Q: What does HSE06 hybrid DFT give for a regular O atom (as a self-trapping site) near the interface of amorphous HfO2 on amorphous InGaZn4O7 (3.7 Å into the amorphous HfO2 from interface 1, at a site bonded to 2 Hf, Fermi level at the VBM of amorphous InGaZn4O7) (remark: one site in one model; not checked against measurements)?
A: The E_f(q = +2) relative to the neutral as-built site is -2.28 eV, the E_f(q = +1) relative to the neutral as-built site is -1.10 eV and the E_f(q = 0) relative to the neutral as-built site is 0.00 eV.